{"compound": "α-quartz SiO2", "space_group": "P3221, #154", "system": "F at an interstitial site, charge 0, spin 1/2, about C1 symmetry, nucleus: Si with 1 F at 1.62 Å and 4 O at 1.62 to 2.04 Å, 2.04 Å from the atom with the most spin", "method": "r2SCAN on HSE06 geometries", "integrated spin magnetization in the atom's Voronoi volume [electrons]": -0.009}
{"compound": "InGaZnO4 (amorphous, low density, 5.53 g/cm³)", "system": "O atom (bonded to 3 In and 1 Zn at 1.98 to 2.25 Å), pristine structure from quench run 5", "method": "LAK on r2SCAN geometries", "remark": "such values missed their lab check; a learned potential made the glass", "¹⁷O quadrupolar coupling constant C_Q [MHz]": 1.47}